Q: What does r2SCAN+rVV10 give for OsHBrCl6 (P1, #1)?
A: The volume is 25.7 Å³/atom.